## Ta vacancy in a stack of monoclinic HfO2(001) between TaN(001) electrodes, electrode termination layer at interface 1, bonded to 4 N and 1 O atoms, sheet density 7.5×10¹³/cm²
r²SCAN results
remark: one site in one model; includes another atom's leaving its site
separation of the closest N–O pair of neighbours across the vacancy: 2.69 Å